{"formula": "surface reaction PF₃_ads → PF₂_ads + F_ads on NiSi(010) terminated by both Ni and Si atoms (axis convention b < a < c)", "xc": "optB88-vdW//rev-vdW-DF2", "remark": "the same calculation in rev-vdW-DF2 missed its lab check", "forward barrier Ea,fwd, referenced to the adsorbed reactant [eV]": 0.47, "transition-state energy referenced to the vapor-phase reactant [eV]": -0.56}
{"formula": "CHNH₂(ads) → CNH₂(ads) + H(ads) on Al-terminated Ni₂Al₃(101̄1)", "xc": "RPBE//rev-vdW-DF2", "forward barrier Ea,fwd, referenced to the adsorbed reactant [eV]": 1.61}
{"formula": "breakdown of RhCl(CO)₂* into RhCl(CO)* and CO* on an Rh(111) surface carrying a preadsorbed Zn layer of 15.9 atoms per nm²", "case": "supercell area of 1.01 nm²", "xc": "RPBE//rev-vdW-DF2", "remark": "it may split as it lands", "forward barrier Ea,fwd, referenced to the adsorbed reactant [eV]": 1.05}
{"formula": "the reaction Si2H6* → 2 SiH3* on Ru/Si-terminated CsCl-type RuSi(110) precovered with 6.2 CO per nm²", "case": "0.97 nm² cell", "xc": "optB88-vdW//rev-vdW-DF2", "remark": "the same calculation in rev-vdW-DF2 missed its lab check on clean surfaces' barriers; an adsorbate has partly split; an adsorbed state may be short-lived; it may split as it lands", "forward barrier Ea,fwd, referenced to the adsorbed reactant [eV]": 0.59}
{"formula": "the reaction (CH3)2NNH2* → CH3N(CH2)NH2* + H* on Ir(111) precovered with 3.1 acac per nm²", "case": "1.61 nm² cell, acac: acetylacetonate", "xc": "r2SCAN+rVV10//rev-vdW-DF2", "remark": "the same calculation in rev-vdW-DF2 missed its lab check on clean surfaces' barriers; the layer has a lower arrangement that the search missed; the layer rearranges into a higher form than its reference, and a lower one may exist; the search may have missed a lower arrangement of the layer", "forward barrier Ea,fwd, referenced to the adsorbed reactant [eV]": 0.75, "transition-state energy referenced to the vapor-phase reactant [eV]": 0.23}
{"formula": "reaction Ru(CH2CHCH2)2(cod)* → Ru(CH2CHCH2)(CH2CHCH)(cod)* + H* on Ru(0001) precovered with 1.9 CH2CHCH2 per nm²", "case": "1.59 nm² cell, cod: 1,5-cyclooctadiene", "xc": "r2SCAN+rVV10//rev-vdW-DF2", "remark": "the same calculation in rev-vdW-DF2 missed its lab check on clean surfaces' barriers", "forward barrier Ea,fwd, referenced to the adsorbed reactant [eV]": 0.14, "TS energy shift, covered minus clean surface, gas-referenced [eV]": 0.19}
{"formula": "the reaction Al(CH3)2Cl* → Al(CH3)2* + Cl* on Al/Co-terminated CoAl(110) precovered with 3.3 PF3 per nm²", "case": "0.91 nm² cell", "xc": "optB88-vdW//rev-vdW-DF2", "remark": "the same calculation in rev-vdW-DF2 missed its lab check on clean surfaces' barriers; an adsorbate has partly split; the saddle is mainly another motion than the bond's breaking", "forward barrier Ea,fwd, referenced to the adsorbed reactant [eV]": 0.07}
{"formula": "the reaction HCHO* → HCO* + H* on Mo(110) precovered with 2.7 CH2CHCH2 per nm²", "case": "1.12 nm² cell", "xc": "r2SCAN+rVV10//rev-vdW-DF2", "remark": "the same calculation in rev-vdW-DF2 missed its lab check on clean surfaces' barriers", "forward barrier Ea,fwd, referenced to the adsorbed reactant [eV]": 0.49, "activation energy of the reverse reaction from the separately adsorbed products [eV]": 1.18, "TS energy shift, covered minus clean surface, gas-referenced [eV]": 0.25}
{"formula": "the reaction cyclo[CCH(O)CHCHCH]* → cyclo[CCHCHCHCH]* + O* on Cu(111)", "xc": "r2SCAN+rVV10//rev-vdW-DF2", "remark": "the same calculation in rev-vdW-DF2 missed its lab check", "forward barrier Ea,fwd, referenced to the adsorbed reactant [eV]": 0.66}
{"formula": "SiHCl₃(ads) → SiHCl₂(ads) + Cl(ads) on MoSi₂(112) (tetragonal, Si termination, Br precoverage 6.5 nm⁻²)", "case": "supercell area of 1.24 nm²", "xc": "RPBE//rev-vdW-DF2", "remark": "the surface itself rearranges; the layer rearranges into a lower form than its reference; the layer has a lower arrangement that the search missed; the barrier may be too high, as the path starts above the reactants' lowest state; counts from the reactant's rearranged layer; the top may be too high, as its layer is in a higher form than the reactant's; the reactant is unbound in this method, so this means little", "forward barrier Ea,fwd, referenced to the adsorbed reactant [eV]": 3.62}
{"formula": "dissociation of adsorbed CH₃CHCH into CH₃CCH* and H* on Al-terminated ZrAl₃(110) (D0₂₃ structure)", "xc": "optB88-vdW//rev-vdW-DF2", "remark": "the same calculation in rev-vdW-DF2 missed its lab check", "forward barrier Ea,fwd, referenced to the adsorbed reactant [eV]": 1.03}
{"formula": "reaction Ru(CH3NC(CH3)NCH2)(Me-amd)(CO)2* → Ru(Me-amd)(CO)2* + CH3NC(CH3)NCH2* on Al/Ru-terminated RuAl(110)", "case": "Me-amd: N,N'-dimethylacetamidinate", "xc": "rev-vdW-DF2", "remark": "this method missed its lab check; the barrier may be far too high, as the path may not begin at the reactant's lowest pose", "forward barrier Ea,fwd, referenced to the adsorbed reactant [eV]": 0.88}
{"formula": "dissociation AlH(CH₃)₂* → Al(CH₃)₂* + H* on the mixed Al/Ni-terminated NiAl(110) surface precovered with 2.4 dmap per nm²", "case": "1.64 nm² cell, dmap: 1-dimethylamino-2-propoxide", "xc": "r2SCAN+rVV10//rev-vdW-DF2", "remark": "the same calculation in rev-vdW-DF2 missed its lab check on clean surfaces' barriers; the layer rearranges into a higher form than its reference, and a lower one may exist; an adsorbed state may be short-lived; the layer has a lower arrangement that the search missed; only an estimate, as no saddle converged; the top lies below the separated reactants or products", "forward barrier Ea,fwd, referenced to the adsorbed reactant [eV]": -0.08}
{"formula": "WO₂Cl₂(ads) → WO₂Cl(ads) + Cl(ads) on WSi₂(112) (tetragonal, Si termination, H precoverage 7.2 nm⁻²)", "case": "supercell area of 1.24 nm²", "xc": "rev-vdW-DF2", "remark": "this method missed its lab check on clean surfaces' barriers; the layer rearranges into a higher form than its reference, and a lower one may exist; the saddle has no imaginary mode on a rigid slab", "forward barrier Ea,fwd, referenced to the adsorbed reactant [eV]": 0.76}
{"formula": "the reaction CH3N(CH2)CH2* → CH3NCH2* + CH2* on Al/Cu-terminated θ-CuAl2(101)", "xc": "optB88-vdW//rev-vdW-DF2", "remark": "the same calculation in rev-vdW-DF2 missed its lab check", "forward barrier Ea,fwd, referenced to the adsorbed reactant [eV]": 1.11}
{"formula": "H-transfer step from adsorbed CH₃CH(CH₃)NCHCHNC(CH₃)CH₃ to the Ni(111) surface, CH₃CH(CH₃)NCHCHNC(CH₃)CH₃* → CH₃CH(CH₃)NCHCNC(CH₃)CH₃* + H*", "xc": "r2SCAN+rVV10//rev-vdW-DF2", "remark": "the same calculation in rev-vdW-DF2 missed its lab check", "forward barrier Ea,fwd, referenced to the adsorbed reactant [eV]": 0.44}
{"formula": "dissociation of adsorbed SiHCl₃ into adsorbed SiCl₃ and H on the Si-terminated C54-TiSi₂(111) surface precovered with 8.8 CH₃/nm²", "case": "supercell area of 1.36 nm²", "xc": "rev-vdW-DF2", "remark": "this method missed its lab check on clean surfaces' barriers; the surface itself rearranges; the barrier may be too high, as the path starts above the reactants' lowest state; the layer rearranges into a higher form than its reference, and a lower one may exist; may include a further rebuilding of the surface; a lower path, on which other bonds change too, may exist; the barrier may be too low, as DFT didn't follow the whole path", "forward barrier Ea,fwd, referenced to the adsorbed reactant [eV]": 1.58}
{"formula": "surface reaction SiH₂Cl_ads → SiH₂_ads + Cl_ads on Ti₅Si₃(0001), Si/Ti termination", "xc": "RPBE//rev-vdW-DF2", "remark": "the program warned about an electronic state; the barrier may be too low, as DFT didn't follow the whole path", "forward barrier Ea,fwd, referenced to the adsorbed reactant [eV]": 0.54}
{"formula": "CHCHCCHCHC(ads) → CHCCHCHC(ads) + CH(ads) on Pt(111)", "xc": "RPBE//rev-vdW-DF2", "forward barrier Ea,fwd, referenced to the adsorbed reactant [eV]": 1.12}
{"formula": "elementary step cyclo[C(CH₃)(SiCl₃)CHCHCHCH]* → cyclo[C(CH₃)(SiCl₂)CHCHCHCH]* + Cl* on ZrSi₂(021) with Si termination (lattice setting c < a < b)", "xc": "rev-vdW-DF2", "remark": "this method missed its lab check", "forward barrier Ea,fwd, referenced to the adsorbed reactant [eV]": 1.09, "transition-state energy referenced to the vapor-phase reactant [eV]": -0.03}
{"formula": "reaction Co(tmeda)* → Co* + tmeda* on Co/Si-terminated CoSi2(110)", "case": "tmeda: tetramethylethylenediamine", "xc": "r2SCAN+rVV10//rev-vdW-DF2", "remark": "the same calculation in rev-vdW-DF2 missed its lab check; the saddle is mainly another motion than the bond's breaking", "forward barrier Ea,fwd, referenced to the adsorbed reactant [eV]": 0.49}
{"formula": "SiH₂I₂* → SiHI₂* + H* on the Si-terminated Mo₃Si(110) surface with 3.7 N(CH₃)₂/nm² preadsorbed", "case": "supercell area of 1.35 nm²", "xc": "optB88-vdW//rev-vdW-DF2", "remark": "the same calculation in rev-vdW-DF2 missed its lab check on clean surfaces' barriers; the layer rearranges into a higher form than its reference, and a lower one may exist; the search may have missed a lower arrangement of the layer", "forward barrier Ea,fwd, referenced to the adsorbed reactant [eV]": 0.29, "activation energy of the reverse reaction from the separately adsorbed products [eV]": 0.33, "TS energy shift, covered minus clean surface, gas-referenced [eV]": 0.65}
{"formula": "the reaction SiHI* → SiH* + I* on Si-terminated HfSi(210) (axes b < c < a)", "xc": "RPBE//rev-vdW-DF2", "forward barrier Ea,fwd, referenced to the adsorbed reactant [eV]": 0.13}
{"formula": "Al(CH₃)₃Cl(ads) → Al(CH₃)₂Cl(ads) + CH₃(ads) on W(110)", "xc": "r2SCAN+rVV10//rev-vdW-DF2", "remark": "the same calculation in rev-vdW-DF2 missed its lab check; a bond is so stretched that an adsorbate may be little more than its pieces", "forward barrier Ea,fwd, referenced to the adsorbed reactant [eV]": 0.02}